First-principles data

PBEsol predicts that P substituting for Se in Cs2CaSe2 (C2/c) (1 in 12) has a net spin magnetization integrated over the cell of 1 μB.

r²SCAN gives a Zn dopant on an In site (ZnIn) (site 2 of 2) in InY$_3$O$_6$ (R-3) (1 out of 4) a net spin magnetization integrated over the cell of 1 μB and a maximum local spin moment of 0.123 μB.

PBEsol predicts that a Gd dopant on a U site (GdU) in UCs$_2$Br$_6$ (Fm-3m) (1 out of 4) has a net spin magnetization integrated over the cell of 12 μB and a maximum local spin moment of 6.888 μB.

rVV10 gives a neutral Ca-on-I antisite defect (CaI) (site 1 of 2) in HgCa$_2$I$_4$ (R-3m) (28-atom host supercell) (remark: doubtful) a net spin magnetization integrated over the cell of 0.333 μB and a maximum local spin moment of 0.064 μB.

HISS predicts that a neutral vanadium-on-W antisite defect in W$_4$VO$_{12}$ (I4/mmm) (34-atom host supercell) has a net spin magnetization integrated over the cell of 6.819 μB and a maximum local spin moment of 1.842 μB.

vdW-DF predicts that a Ga dopant on a vanadium site (Ga$_\text{V}$) in zircon VScO$_4$ (1 out of 8) has a net spin magnetization integrated over the cell of 2 μB and a maximum local spin moment of 0.338 μB.

r²SCAN gives a neutral vacancy on the Li sublattice (VLi) in IrLiK$_3$O$_4$ (C2/c) (36-atom host supercell) a net spin magnetization integrated over the cell of 11 μB and a maximum local spin moment of 1.371 μB.

r²SCAN predicts that a neutral vacancy on the H sublattice (VH) (site 1 of 2) in H$_3$CuZnO$_3$Cl (P2$_1$/m) (36-atom host supercell) has a net spin magnetization integrated over the cell of 3 μB and a maximum local spin moment of 0.691 μB.

r²SCAN+D3(BJ) predicts that an Y dopant on a Nb site (YNb) in fergusonite NbLaO$_4$ (1 out of 4) has a net spin magnetization integrated over the cell of 2 μB and a maximum local spin moment of 0.651 μB.

r²SCAN predicts that Na substituting for Mg in MgCN2 (R-3m) (1 in 16) (remark: doubtful) has a net spin magnetization integrated over the cell of 0.496 μB and a maximum local spin moment of 0.011 μB.

LC-ωPBE gives Mn substituting for Ir in NaMgIrH6 (F-43m) (1 in 4) a net spin magnetization integrated over the cell of 2 μB and a maximum local spin moment of 2.128 μB.

r²SCAN gives As substituting for Se (next to 3 Cd and 1 Mg) in MgCd5S2Se4 (R3) (1 in 8) a net spin magnetization integrated over the cell of 1 μB and a maximum local spin moment of 0.389 μB.

TASK predicts that a neutral Al vacancy in InAlB2N4 (Pmm2) (32-atom cell) has a net spin magnetization integrated over the cell of 1 μB and a maximum local spin moment of 0.371 μB.

rVV10 gives a neutral Ca interstitial in Ca2CdI6 (P-31m) (27-atom cell) (remark: doubtful) a net spin magnetization integrated over the cell of 0.433 μB and a maximum local spin moment of 0.057 μB.

PBEsol predicts that a P dopant on a Zn site (P$_\text{Zn}$) (site 1 of 2) in alpha-V$_2$Zn$_3$O$_8$ (1 out of 6) has a net spin magnetization integrated over the cell of 3 μB and a maximum local spin moment of 0.938 μB.

LDA predicts that a N dopant on an O site (NO) (site 2 of 8) in ivsite (Na$_3$HS$_2$O$_8$) (1 out of 32) has a net spin magnetization integrated over the cell of 1 μB and a maximum local spin moment of 0.222 μB.